* hafnium silicate in I41/amd, tetragonal, complex of interstitial hydrogen and a substitutional nitrogen impurity at the oxygen site, charge +1, spin 1/2, about C1 symmetry, nucleus: O with 1 Si at 1.64 Å and 2 Hf at 2.14 to 2.29 Å, 2.64 Å from the atom with the most spin: r2SCAN on HSE06 geometries (remark: this charge is never the stable one) CQ(¹⁷O) 3.18 MHz, local spin population from Voronoi analysis 0.027 electrons
* amorphous In-Zn oxide (In:Zn = 1:1), O atom (bonded to 2 In and 1 Zn; 3.16 Å from the defect) at interstitial H (charge +1; as a hydroxyl; nearest metals Zn at 2.4 Å, In at 2.5 Å, Zn at 2.6 Å, In at 2.6 Å and In at 2.7 Å): LAK on r2SCAN geometries (remark: such values missed their lab check; a learned potential made the glass; the sign means little, as η is near 1) NQCC C_Q for ¹⁷O -3.52 MHz
* CH2OH(a) → CH2(a) + OH(a) at the Al-terminated Al3Ti(110) surface: optB88-vdW//rev-vdW-DF2 (remark: not checked against measurements) reaction energy for separately adsorbed reactants and products -1.49 eV
* YAl3N4 (yttrium aluminum nitride) in Cm, monoclinic, substitutional molybdenum impurity at the aluminum site, ordered-alloy cell, site 2a, N coordination number 4, mean interatomic distance to these N atoms 1.95 Å: r²SCAN (remark: this charge state isn't settled) r_min(Mo–N), charge state q = 0 1.95 angstrom, Δr(Mo) from the lattice site, q = 0 0.19 angstrom, r_min(Mo–N), charge state q = -1 2.01 angstrom, Δr(Mo) from the lattice site, q = -1 0.22 angstrom
* coherently strained Ta on W(110), 3 ML film: r2SCAN+rVV10 surface work function 5.13 eV, minimum first-layer–substrate W distance 2.80 angstrom, q_Bader per atom (first layer) 0.23 e, surface-layer spin moment per atom, magnitude, from Hirshfeld analysis 0.00 μ_B, d-band center (εd) of the topmost layer relative to EF 1.29 eV
* freestanding (110)-oriented film of rocksalt MgO (Fm-3m, 10 cation layers thick), 2×2 slab model with a 50 Å² cross section, 2 NH3 added to each of its two faces: one-shot HSE06 on r2SCAN+rVV10 orbitals and geometries (remark: this method missed its lab check; sensitive to the arrangement of H; the k-mesh can miss a band edge) E_vac − E_VBM(bulk) averaged over both surfaces 6.55 eV
* the gas-phase reaction WF6 + Si(CH3)(OSiH3)3 → W(CH3)F5 + SiF(OSiH3)3, second reactant: a molecular model of a methyl; surface modeled: a low-k organosilicate: PW6B95-D3(BJ)//ωB97X-D3(BJ) (remark: not checked against measurements) enthalpy of reaction at 298 K 24.2 kJ mol⁻¹
* amorphous InGaZnO4 quenched at 270 K/ps, O atom (bonded to 2 In and 1 Zn at 1.86 to 2.06 Å), defect-free, melt-quenched sample 4: r²SCAN (remark: such values missed their lab check; a learned potential made the glass) NQCC C_Q for ¹⁷O 5.34 MHz, quadrupolar asymmetry parameter ηQ 0.31
* isolated neutral Be–Cs diatomic system, lowest electronic state identified: scalar-relativistic r2SCAN E_HOMO at R = 2.6 Å -2.08 eV, E_HOMO at R = 2.8 Å -1.93 eV, E_HOMO at R = 3 Å -1.80 eV, E_HOMO at R = 3.25 Å -2.26 eV
* bare α-quartz SiO2(0001), closed by siloxane bridges, reaction Hf(NEtMe)4 → Hf(NEtMe)3* + NEtMe* (dissociative adsorption), 1.44 nm² cell: r2SCAN+rVV10 zero-point energy correction to the activation energy from the adsorbed state 0.02 eV, zero-point energy correction to the transition-state energy relative to the separated reactants 0.03 eV, ZPE shift of the initial-state adsorption energy (before reaction) 0.00 eV
* N2H4 adsorbed on Mo(110) with an O precoverage of 8.0 nm⁻², supercell area of 1.12 nm²: r2SCAN+rVV10//rev-vdW-DF2 (remark: the same calculation in rev-vdW-DF2 missed its lab check on clean surfaces) adsorption energy E_ads (negative = bound) -1.87 eV, change in adsorption energy relative to the clean surface (positive = weaker binding) 0.01 eV
* α-gallium nitride, missing nitrogen atom, total spin moment of 0 μB in the +3 charge state and 1 μB in the +2 charge state: r²SCAN (remark: one charge is never the lowest (negative U); one charge would lose its carrier to a band; such barriers missed their lab check, and real ones can be far lower) Marcus-theory energy barrier to electron capture, initial charge +3 0.86 eV, Eb,p (classical, CC diagram, q = +2 before capture) 0.26 eV, Marcus barrier height for hole trapping at the defect with charge +2 0.26 eV
* bare (110) face of RuAl, Nb atom (bonded to 5 Cl, and to Al of the surface) of intact adsorbed NbCl5, adsorbate coverage of 1.00 per nm²: r2SCAN+rVV10 (remark: at best metastable, as a reacted form is lower) shortest Nb–Cl bond 2.38 angstrom, Nb-Cl bond length (max) 2.44 angstrom, d(Nb–Al_surf) 2.62 angstrom, height z (z = 0 at the top heavy atom of the adsorbate-free surface) 2.3 angstrom
* bare (100) face of TiN, reaction Ru(PhEt)(Et-chd) → Ru(PhEt)* + Et-chd* (Ru(PhEt)(Et-chd) = (1-ethyl-1,4-cyclohexadiene)(ethylbenzene)ruthenium) at a full inhibitor layer of aniline (bound by aniline → C6H6N* + ½ H2; 4.5 per nm²), less one molecule per cell,, surface cell area 1.78 nm²: r2SCAN+rVV10 (remark: not checked against measurements; a higher saddle may lie on the way; from a constrained structure, not a true saddle; its electronic state is in doubt) reaction barrier from the adsorbed state 2.57 eV
* ScSi in Cmcm, C on Si's site: r²SCAN (remark: not checked against measurements) E_f − E_f,min for C sites, Sc-rich limit bounded by zero native defect formation energy 0.00 eV, E_f − E_f,min for C sites, Si-rich limit bounded by zero native defect formation energy 2.19 eV, formation energy relative to the most stable C site, at the midpoint of the chemical potential range 0.39 eV
* adsorbate-free monoclinic HfO2(001) surface, ordered monolayer of the thiol C12H23F3S (R-SH → RS* + H*, R = 12,12,12-trifluorododecyl, H* on a surface anion), coverage 3.79 molecules nm⁻², 1 per surface cell: rev-vdW-DF2 (remark: this kind of calculation missed its lab check; such tilts were far too large) tail-group tilt (from surface normal) 49 degrees